Calculated properties

crystal	symmetry	method	remark	enthalpy of mixing ΔH_mix from the P6̄2m end members La₆CoSn₂ and Ce₆CoSn₂ [meV per atom]
orthorhombic Sn₂CoCe₂La₄	Amm2	mBEEF	doubtful: it includes the strain energy of another functional's geometry	8.907